- RuZn2 in I41/amd: DFT-r2SCAN mean interband ε2 from 800 to 2500 nm 27
- rhombohedral K4Ac3BiO8 in No. 166: DFT-r2SCAN nearest neighbours (Bi–O) 2.48 Å, nearest neighbours (Ac–O) 2.51 Å, nearest neighbours (K–O) 2.86 Å
- TbRu2P2 in I4/mmm: DFT-r2SCAN states at the Fermi level 0.37 per eV per atom
- orthorhombic BaVTe3 in No. 36: r2SCAN+rVV10 electrons per atom (filled shells, Ba 5p) 6.0, band centre from the Fermi level (filled shells, Ba 5p) -13.97 eV, electrons per atom (filled shells, V 3d) 3.9, band centre from the Fermi level (filled shells, V 3d) -1.75 eV, electrons per atom (filled shells, Te 5s) 1.9, band centre from the Fermi level (filled shells, Te 5s) -10.97 eV
- monoclinic Ca5Au6Ga4 in No. 8: DFT-r2SCAN electrons per atom (filled shells, Au 5d) 9.7, band centre from the Fermi level (filled shells, Au 5d) -4.77 eV, electrons per atom (filled shells, Ga 4s) 1.5, band centre from the Fermi level (filled shells, Ga 4s) -6.29 eV, electrons per atom (filled shells, Ga 4p) 2.9, band centre from the Fermi level (filled shells, Ga 4p) -2.46 eV
- trigonal W2MoTe2Se4 in No. 156: r2SCAN+rVV10 electrons per atom (filled shells, Te 5p) 4.0, band centre from the valence band top (filled shells, Te 5p) -3.19 eV, electrons per atom (filled shells, Se 4p) 4.3, band centre from the valence band top (filled shells, Se 4p) -3.93 eV
- orthorhombic LaRh2Pd3 in No. 65: DFT-r2SCAN computed band gap 0.00 eV
- cubic Sc6Mg2CS in No. 225: DFT-r2SCAN states at the Fermi level 0.71 per eV per atom
- ZrTa3B4 in Pmm2: DFT-r2SCAN mean Bader basin volume (Zr) 12.4 Å³, mean Bader basin volume (Ta) 13.8 Å³, mean Bader basin volume (B) 10.1 Å³
- LaCo4Ge6 in I-42m: DFT-r2SCAN reflectance (450 nm) 51 %, reflectance (550 nm) 52 %, reflectance (633 nm) 53 %, reflectance (650 nm) 53 %
- hexagonal Y3Mg3PtCuAg in No. 174: DFT-r2SCAN reflectance (450 nm) 54 %, reflectance (550 nm) 59 %, reflectance (633 nm) 64 %, reflectance (650 nm) 63 %
- orthorhombic calcium bismuth titanate: DFT-HSE06 computed least direct gap 4.04 eV, computed band gap with spin-orbit coupling 3.56 eV, computed least direct gap with spin-orbit coupling 3.66 eV; vs measured: band gap 3.36 eV
- Zr7Bi in Fm-3m: DFT-r2SCAN electrons per atom (filled shells, Zr 4d) 3.1, band centre from the Fermi level (filled shells, Zr 4d) -1.36 eV, electrons per atom (filled shells, Bi 6s) 1.6, band centre from the Fermi level (filled shells, Bi 6s) -11.71 eV, electrons per atom (filled shells, Bi 6p) 3.6, band centre from the Fermi level (filled shells, Bi 6p) -3.63 eV
- hexagonal Mg15Zr in No. 187: DFT-r2SCAN resistivity times mean free path along worst axis 27.1 ×10⁻¹⁶ Ω m²
- hexagonal Y6PtIn2 in No. 189: DFT-r2SCAN states at the Fermi level per eV per atom of its element (Y 4d) 0.73, states at the Fermi level per eV per atom of its element (Pt 5d) 0.12, states at the Fermi level per eV per atom of its element (In 5s) 0.018, states at the Fermi level per eV per atom of its element (In 5p) 0.37
- monoclinic Ca3AuGe3 in No. 12: DFT-r2SCAN volume 23.2 Å³ per atom